{"formula": "Ga2AuPt", "sg": "No. 26", "xc": "mBEEF", "DOS near EF (about ±0.2 eV) [states/eV per atom]": 0.274}
{"formula": "Sc5In2Al", "sg": "I4/mmm", "case": "neutral In vacancy, 32-atom cell, from the pure elements", "xc": "r2SCAN meta-GGA", "energy of formation [eV]": 2.3}
{"formula": "(111) molybdenum(IV) oxide surface", "sg": "No. 225", "case": "thickness t = 8.5 Å", "xc": "HSE06 hybrid DFT", "remark": "doubtful: two programs disagree under PBEsol", "net magnetic moment μ [μB/atom]": 0.7}
{"formula": "Mo3NbSSe7", "sg": "No. 156", "case": "V_Mo⁰ (site 2 of 3), cell size N_atoms = 36", "xc": "r2SCAN+rVV10", "average outward displacement of the defect's nearest neighbors [Å]": 0.100, "maximum host-atom displacement Δr_max [Å]": 0.262}
{"formula": "TaNbCrFe", "sg": "P4mm", "xc": "PBEsol+DMFT", "maximum dynamically screened moment of a d shell in the paramagnetic state [Bohr magnetons]": 0.431, "maximum equal-time d-shell moment [Bohr magnetons]": 1.850, "quasiparticle mass enhancement factor m*/mb": 1.459}
{"formula": "SnPbAg2Cl6", "sg": "No. 146", "case": "V_Cl⁰ (site 1 of 2), cell size N_atoms = 30", "xc": "r2SCAN meta-GGA", "total spin moment per cell [Bohr magnetons]": 1, "largest single-site spin moment (m_max) [Bohr magnetons]": 0.119}
{"formula": "Mg6PtGa2", "sg": "P-62m", "xc": "DFT (PBEsol)", "average volume per atom [Å³/atom]": 19}
{"formula": "Zn6NbTi5", "sg": "No. 71", "xc": "HSE06 hybrid DFT", "DOS near EF (about ±0.4 eV) [states/eV per atom]": 0.398, "spin polarization around the Fermi energy [%]": 13.15, "largest single-site spin moment (m_max) [Bohr magnetons]": 0.889}